Calculated properties

the aqueous cleavage of the Si-O bond of Si(OH)3-OSi(OH)3 (a cluster model of SiO2) by HF, 4 further explicit waters, etchant at 1 mol/L, associative path; r2SCAN-D4/SMD//B3LYP-D4 (remark: this method missed its lab check); complexation free energy at 25 °C (reactant complex minus separated reactants) 2.1 kJ mol⁻¹; first transition-state free energy referenced to the reactants at infinite separation (silicon–fluorine bond formation, 25 °C) 46.6 kJ mol⁻¹; relative Gibbs energy of intermediate 1 (adduct, 25 °C, separated reactants = 0) 15.7 kJ mol⁻¹; relative Gibbs energy of TS2 (hydrogen transfer, 25 °C, separated reactants as zero) 24.7 kJ mol⁻¹; ΔG of the second intermediate vs. separated reactants (adduct, 25 °C) 27.6 kJ mol⁻¹; Gibbs free energy of TS3 (Si-O bond cleavage) relative to the separated reactants at 25 °C 31.8 kJ mol⁻¹
splitting of surface-bound HCHO into surface-bound CH2 and O on the iridium (111) surface already carrying 1.9 cyclopentadienyl ligands per square nanometer, 1.61 nm² surface supercell; rev-vdW-DF2 (remark: this method missed its lab check on clean surfaces' barriers; the layer has a lower arrangement that the search missed; the clean surface's cell may differ in width); ETS(covered) − ETS(clean), both relative to the gas phase 0.10 eV
decomposition of surface-bound RhCl(CO)2 to surface-bound Rh(CO)2 and Cl on Rh(111) with 6.0 coadsorbed CH3 per nm², 1.01 nm² surface supercell; harmonic transition-state theory on r2SCAN+rVV10//rev-vdW-DF2 (remark: the same calculation in rev-vdW-DF2 missed its lab check on clean surfaces' barriers; the layer rearranges into a higher form than its reference, and a lower one may exist; the search may have missed a lower arrangement of the layer; any barrier to entering the layer is left out; the slab's lower magnetic state isn't used; may be too fast, as any rise to the separated fragments isn't counted); log10(reaction probability per collision from the gas) at 300 °C, site blocking by the layer ignored 0.0
the reaction CH3CCH3* → CH3CCH2* + H* on Al/Cu-terminated θ-CuAl2(101); rev-vdW-DF2 (remark: this method missed its lab check); Ea from the adsorbed reactant 0.97 eV
Pt-for-Ni substitution in amorphous Ni55W45, averaged over sites; RPBE on r2SCAN geometries (remark: not checked against measurements; a learned potential made the glass; only 1 site gave a value; sites were chosen for an easy hop of the host's atom); E_bind to an adjacent Ni vacancy (> 0 for attraction) -0.03 eV; migration barrier into a neighboring Ni vacancy 1.90 eV
bilayer of a-Al2O3 on top of a-In3GaZn2O8, O atom (bonded to 1 Zn at 1.95 Å and 3 In at 2.17 to 2.24 Å; 2.7 Å from the defect's centre; 5.6 Å into the amorphous In3GaZn2O8 from the interface) at an O vacancy with added N (charge -1; 6.8 Å into the amorphous In3GaZn2O8 from the interface) in a stack; r2SCAN ΔSCF on HSE06 geometries (remark: atoms' shifts narrowly missed their lab check; one small model of the interface; includes a wider rearrangement of the stack); core-level shift (CLS) of O 1s from its mean binding energy inside the pristine (defect-free) amorphous In3GaZn2O8 -0.68 eV
cubic diamond (C), Sn–Mg defect pair (Sn_C–Mg_C), charge +2, spin 1, about C3v symmetry, nucleus: Sn with 6 C at 2.01 to 2.29 Å and 1 Mg at 2.25 Å, part of the defect, 2.01 Å from the atom with the most spin; PBEsol on HSE06 geometries (remark: probably depends on the cell's size); ∫(ρ↑ − ρ↓) dV over the atom's Voronoi cell 0.040 electrons
zincblende AlP (#216), Fe replacing Al, charge q = 0, 2S = 5, n_def = 1×10²⁰ cm⁻³; PBEsol (partly with r2SCAN force constants) + T-matrix and Boltzmann transport (remark: the same calculation in r2SCAN missed its lab check; leaves out scattering by the defect's spin or reorientation); lattice thermal conductivity at 300 K with defect scattering from the mass difference only 62.9 W m-1 K-1; phonon thermal conductivity at 300 K with defect-induced force-constant changes but no mass difference 67.9 W m-1 K-1
amorphous Ga-Zn-O with Ga:Zn = 1:2, Zn atom (with a share of the trapped electrons; neighbours O at 2.00, 2.18 and 2.30 Å; nearest metal Zn at 2.44 Å; 2.8 Å from the defect) at an O vacancy holding one H (charge -1; as H on metal; the missing O was bonded to 1 Ga and 3 Zn; nearest metals Ga at 1.8 Å, Zn at 2.1 Å, Zn at 2.2 Å, Zn at 2.8 Å and Zn at 3.2 Å); LAK on r2SCAN geometries (remark: such values missed their lab check; a learned potential made the glass; metals trap two of the electrons, and in HSE06 such forms are almost never as stable as charge +1); ⁶⁷Zn quadrupolar coupling constant C_Q -29.2 MHz; electric field gradient asymmetry parameter 0.59
Re-for-Ni substitution in amorphous Ni55W45, averaged over sites; RPBE on r2SCAN geometries (remark: not checked against measurements; a learned potential made the glass; only 2 sites gave a value; sites were chosen for an easy hop of the host's atom); E_bind to an adjacent Ni vacancy (> 0 for attraction) -0.01 eV
surface decomposition of SiHBr2* to SiBr2* + H* on the Si termination of Mo5Si3(110); optB88-vdW//rev-vdW-DF2 (remark: not checked against measurements); ΔrE for separately adsorbed species -0.14 eV
amorphous Si2N2O terminated with 1.7 NH2, 3.4 OH and 3.4 NH per nm², C atom (bonded to 3 H and In; one of 3 alike) of intact adsorbed InMe3, adsorbate coverage of 0.85 per nm²; r2SCAN ΔSCF on r2SCAN+rVV10 geometries (remark: not checked against measurements; one small patch, and a learned potential made the glass; the surface is metastable, as it has a lower form); ΔBE(C 1s) vs. C bonded to 3 H and In in InMe3(g) -1.19 eV; ground-state (initial-state) contribution to the C 1s binding-energy shift relative to C bonded to 3 H and In in gaseous InMe3 -0.29 eV; core-hole screening contribution to the carbon 1s shift relative to C bonded to 3 H and In in gaseous InMe3 -0.90 eV